Calculated properties

Crystal & Space group & Theory & Remark & Result \\
\hline
CsZr18Si18Te18 & I4/mmm & r2SCAN+rVV10 & - & largest {hkl} Wulff area fraction 84 %; flatness of the Wulff construction 10.54; elongation of the crystal's equilibrium form 1; sphericity (Wulff construction) 0.43 \\
V2W3MoO17 & P-1 & DFT (r2SCAN) & - & largest {hkl} Wulff area fraction 40 %; flatness of the Wulff construction 1.33 \\
Ni8Zn3GeSi12 & Imm2 & DFT (r2SCAN) & 54% if the elements aren't told apart & largest {hkl} Wulff area fraction 28 % \\
Ti6N7 & P-3m1 & DFT (r2SCAN) & - & largest {hkl} Wulff area fraction 94 %; flatness of the Wulff construction 33.55; elongation of the crystal's equilibrium form 1; sphericity (Wulff construction) 0.22 \\